## amorphous phase of In-Ga-Zn-O with 1:2:1 cation stoichiometry, Ga atom (bonded to 5 O; to 4 O without the defect; 2.59 Å from the defect) at interstitial H (charge -1; as a hydroxyl; nearest metals Ga at 2.3 Å, In at 2.4 Å, Ga at 2.6 Å, Zn at 2.6 Å and In at 2.6 Å)
LAK on r2SCAN geometries results
remark: such values missed their lab check; a learned potential made the glass; metals trap two of the electrons, and in HSE06 such forms are almost never as stable as charge +1; includes a lasting rearrangement of the glass
quadrupole coupling C_Q of ⁷¹Ga: 11.8 MHz

## InGaZnO₄ (amorphous, low density, 5.53 g/cm³), Ga atom (bonded to 4 O at 1.83 to 1.91 Å), defect-free, quenched sample 7
HSE06 on r2SCAN geometries results
remark: such values missed their lab check; a learned potential made the glass
quadrupole coupling C_Q of ⁷¹Ga: -19.1 MHz

## amorphous ternary oxide containing indium and gallium in a mole ratio of 3 to 1, Ga atom (bonded to 4 O; to 5 O without the defect; 2.40 Å from the defect) at an O vacancy (charge 0; the missing O was bonded to 1 In and 2 Ga; nearest metals Ga at 1.5 Å, In at 1.9 Å, Ga at 2.4 Å, Ga at 2.7 Å and Ga at 3.5 Å)
r2SCAN meta-GGA results
remark: such values missed their lab check; a learned potential made the glass; the sign means little, as η is near 1
quadrupole coupling C_Q of ⁷¹Ga: -20.3 MHz
field-gradient asymmetry η: 0.92

## Ga₂O₃ in the amorphous phase, Ga atom (bonded to 4 O; 3.00 Å from the defect) at an O vacancy (charge +2; the missing O was bonded to 3 Ga; nearest metals Ga at 1.9 Å, Ga at 2.1 Å, Ga at 2.3 Å, Ga at 3.0 Å and Ga at 3.1 Å)
HSE06 on r2SCAN geometries results
remark: such values missed their lab check; a learned potential made the glass; includes a lasting rearrangement of the glass
quadrupole coupling C_Q of ⁷¹Ga: -21.0 MHz

## amorphous phase of In-Ga-Zn-O with 3:1:1 cation stoichiometry, Ga atom (bonded to 4 O; 3.21 Å from the defect) at an O vacancy holding one H (charge -1; as H on metal; the missing O was bonded to 2 In and 2 Zn; nearest metals Zn at 2.0 Å, In at 2.3 Å, In at 2.4 Å, Ga at 2.5 Å and Zn at 2.6 Å)
LAK on r2SCAN geometries results
remark: such values missed their lab check; a learned potential made the glass; it may ionize in a larger cell; metals trap two of the electrons, and in HSE06 such forms are almost never as stable as charge +1
quadrupole coupling C_Q of ⁷¹Ga: 13.4 MHz

## amorphous In-Ga-Zn oxide (In:Ga:Zn = 1:4:1), Ga atom (bonded to 4 O and 1 H; to 5 O without the defect; 1.97 Å from the defect) at an O vacancy holding one H (charge +1; as H on metal; the missing O was bonded to 3 Ga; nearest metals Ga at 1.8 Å, Ga at 2.0 Å, Ga at 2.2 Å, Ga at 3.1 Å and Zn at 3.1 Å)
HSE06 on r2SCAN geometries results
remark: such values missed their lab check; a learned potential made the glass
quadrupole coupling C_Q of ⁷¹Ga: 20.5 MHz

## amorphous Ga-Zn oxide (Ga:Zn = 5:1), Ga atom (bonded to 5 O; 3.88 Å from the defect) at an O vacancy (charge +2; the missing O was bonded to 2 Ga and 2 Zn; nearest metals Ga at 2.2 Å, Ga at 2.4 Å, Zn at 2.5 Å, Zn at 2.7 Å and Ga at 3.0 Å)
HSE06 on r2SCAN geometries results
remark: such values missed their lab check; a learned potential made the glass; includes a lasting rearrangement of the glass
quadrupole coupling C_Q of ⁷¹Ga: 4.7 MHz

## amorphous phase of In-Ga-Zn-O with 1:1:4 cation stoichiometry, Ga atom (bonded to 4 O; 3.86 Å from the defect) at an O vacancy holding one H (charge -1; as H on metal; the missing O was bonded to 1 In and 3 Zn; nearest metals Zn at 1.6 Å, Zn at 1.8 Å, In at 2.0 Å, Zn at 2.1 Å and Zn at 3.5 Å)
HSE06 on r2SCAN geometries results
remark: such values missed their lab check; a learned potential made the glass; it may ionize in a larger cell; metals trap two of the electrons, and in HSE06 such forms are almost never as stable as charge +1
quadrupole coupling C_Q of ⁷¹Ga: -16.1 MHz

## amorphous In-Ga-Zn oxide (In:Ga:Zn = 1:3:2), Ga atom (bonded to 4 O at 1.80 to 1.88 Å) (the lower in coupling of 2 such), defect-free, quenched sample 5
r2SCAN meta-GGA results
remark: such values missed their lab check; a learned potential made the glass
quadrupole coupling C_Q of ⁷¹Ga: -17.3 MHz
field-gradient asymmetry η: 0.38

## amorphous ternary oxide containing indium and gallium in a mole ratio of 1 to 1, Ga atom (bonded to 4 O; 3.29 Å from the defect) at interstitial H (charge +1; as a hydroxyl; nearest metals In at 2.7 Å, In at 2.7 Å, In at 2.9 Å, Ga at 2.9 Å and In at 3.0 Å)
HSE06 on r2SCAN geometries results
remark: such values missed their lab check; a learned potential made the glass
quadrupole coupling C_Q of ⁷¹Ga: -16.4 MHz

## amorphous In-Ga-Zn oxide (In:Ga:Zn = 4:2:3), Ga atom (bonded to 4 O; 3.94 Å from the defect) at an O vacancy holding one H (charge +1; as H on metal; the missing O was bonded to 2 In and 2 Zn; nearest metals In at 2.0 Å, Zn at 2.2 Å, In at 2.3 Å, Zn at 2.6 Å and In at 3.4 Å)
LAK on r2SCAN geometries results
remark: such values missed their lab check; a learned potential made the glass
quadrupole coupling C_Q of ⁷¹Ga: -18.8 MHz

## amorphous phase of In-Ga-Zn-O with 5:1:3 cation stoichiometry, Ga atom (bonded to 4 O at 1.83 to 1.87 Å), defect-free, quenched sample 1
r2SCAN meta-GGA results
remark: such values missed their lab check; a learned potential made the glass
quadrupole coupling C_Q of ⁷¹Ga: 17.0 MHz
field-gradient asymmetry η: 0.20